InNbO4 [F-43m], on the lattice of YNbO4 | r2SCAN+D3(BJ) | static dielectric constant 4
CsGaCl3 [P-1] | PBEsol | static dielectric constant 6